Computed values

DFT-r2SCAN gives In$_{5}$CdLa [#123] a Poisson's ratio (Hill average) of 0.329, a longitudinal speed of sound in a polycrystal of 3.222 km/s, a transverse speed of sound in a polycrystal of 1.627 km/s and an elastic Debye temperature of 180.7 K.
DFT-HSE06 predicts that AgLi$_{2}$AsSeS$_{3}$ [#8] has a calculated smallest direct gap of 2.489 eV and a median energy of the optical transitions of 5.914 eV.